r²SCAN gives a dilute Pt impurity in Si₃Y₄ (I-43d) an enthalpy of solution of Pt substituting for Si of -1.50 eV, a Si-site substitutional solution enthalpy of Pt at solute saturation of 0.77 eV and a relaxation volume of Pt on the Si site of -1.3 Å3.